r2SCAN+rVV10 run on otherwise uncovered (110) surface of InP, reaction Al(CH3)2* → AlCH3* + CH3(g) (desorption of a radical) at a surface P atom, A = 1.47 nm² per surface cell finished: Al–C bond length in the reactant state, before scission = 1.95 Å